Ca4MnSe5 (space group I-4) was studied in r²SCAN+rVV10, with HSE06's ε∞, where its maximum zone-center phonon frequency with LO-TO splitting equals 268 cm⁻¹. Within r²SCAN+U, with HSE06's ε∞, La₂NiO₄ (space group Cmce) is found to have a maximum zone-center phonon frequency with LO-TO splitting of 691 cm⁻¹. Within r²SCAN+U, with HSE06's ε∞, LiNiPO₄ (space group Pnma) is found to have a maximum zone-center phonon frequency with LO-TO splitting of 1179 cm⁻¹ and a static birefringence Δn(0) of 0.071. Within r²SCAN+U, with HSE06's ε∞, YVO₃ (space group Pnma) is found to have a maximum zone-center phonon frequency with LO-TO splitting of 710 cm⁻¹. Within r²SCAN+U, with HSE06's ε∞, LiV₃O₆ (space group R3) is found to have a maximum zone-center phonon frequency with LO-TO splitting of 832 cm⁻¹. Within r²SCAN+U, with HSE06's ε∞, YMoO3 (space group Pnma) is found to have a maximum zone-center phonon frequency with LO-TO splitting of 688 cm⁻¹. Ra2CoO3 (space group Immm) was studied in r²SCAN+rVV10, with HSE06's ε∞, where its maximum zone-center phonon frequency with LO-TO splitting equals 643 cm⁻¹ and its total width of the hyperbolic bands equals 415 cm⁻¹. CrTiSbO₆ (space group P4₂nm) was studied in r²SCAN+U, with HSE06's ε∞, where its maximum zone-center phonon frequency with LO-TO splitting equals 812 cm⁻¹ and its static birefringence Δn(0) equals 0.135.